We ran DFT-LDA on Pb3SO6 (Cmcm) and found that its conduction-band effective mass is 0.73 m₀.
We ran MACE-MPA-0 (machine-learned potential) on Cd₂AsCl (P3m1) (uniaxially strained by +1% along [0001]) (remark: doubtful: it relaxed to a cell whose proportions differ from the given one's by over 8%) and found that its elastic strain energy is 0.180 meV atom⁻¹ and its tension-positive uniaxial stress is 0.187 GPa.